crystal  space group  case  functional  remark  result  measured
gas-phase dissociative ionization e⁻ + Mg(vinyl)Cl → MgCl + C2H3⁺ + 2 e⁻  -  -  PBE0-D3(BJ)//ωB97X-D3(BJ)  not checked against measurements  0 K thermochemical limit for the reaction 11.56 eV  -
elementary step BH2OC(CH3)(CHC(CH3)(O))(ads) → acac(ads) + BH2(ads) on the Ru(0001) surface  -  acac: acetylacetonate  harmonic transition-state theory on optB88-vdW//rev-vdW-DF2  the same calculation in rev-vdW-DF2 missed its lab check on barriers  base-10 logarithm of the forward reaction rate constant in s⁻¹ at 200 °C 2.7; base-10 logarithm of the forward reaction rate constant in s⁻¹ at 300 °C 4.5; base-10 logarithm of the forward reaction rate constant in s⁻¹ at 400 °C 5.9; log10 of the reverse rate constant in s⁻¹ at 300 °C, per site at unit coverages 8.0; log10 of the reactive sticking probability at 300 °C 0.0  -
InGaZnO4  P2/m  Li on Zn's site next to interstitial H, with its cations ordered, in its lowest form at each charge  HSEsol  not checked against measurements  E(+1/0) - E_VBM 0.07 eV; ∂(ε(+1/0) − E_VBM)/∂P -18 meV/GPa; pressure dependence of the (+1/0) level depth below EC, d(EC − ET)/dP 41 meV/GPa  -
gaseous LaH(NHMe)2  -  name: hydridobis(methylamido)lanthanum  binary-encounter-Bethe (BEB) theory on Hartree-Fock orbitals with an ωB97M-V threshold  not checked against measurements; Hartree-Fock's electronic state may differ from DFT's  peak electron-impact TICS 17.0 Å²; electron kinetic energy at the ionisation cross-section peak (E_peak) 70 eV  -
Si  -  Rh_Si, net spin 0 μB at charge +1 and 1 μB at charge 0  DD-r2SCAN  -  E(+1/0) - E_VBM 0.56 eV; E_CBM - E(+1/0) 0.58 eV  Si (Fd-3m): defect level below the conduction band 0.58 eV (for Rh, donor, substitutional, DLTS), defect level below the conduction band 0.52 eV (single crystal, for Rh, donor, substitutional, quenched sample)
Cl atom transfer from adsorbed WCl5 to the Si-terminated (112) surface of tetragonal WSi2, leaving WCl4*  -  -  harmonic transition-state theory on r2SCAN+rVV10//rev-vdW-DF2  the same calculation in rev-vdW-DF2 missed its lab check on barriers; a reactant or product has no intact minimum; further bonds break past the saddle  base-10 logarithm of the forward reaction rate constant in s⁻¹ at 200 °C 12.1; base-10 logarithm of the forward reaction rate constant in s⁻¹ at 300 °C 12.3; base-10 logarithm of the forward reaction rate constant in s⁻¹ at 400 °C 12.4; log10 of the reactive sticking probability at 300 °C 0.0  -
gas-phase dissociative electron attachment e⁻ + BH(OiPr) → BH + OiPr⁻  -  -  ωB97M-V//ωB97X-D3(BJ)  not checked against measurements  0 K thermochemical limit for the reaction 3.37 eV  -
an isolated pair of neutral Ga and Sn atoms  -  lowest electronic state found, head-on collision, by centre-of-mass energy  scalar-relativistic r2SCAN  not checked against measurements  minimum approach distance at an energy of 1000 eV 0.639 angstrom; minimum approach distance at an energy of 3000 eV 0.459 angstrom  -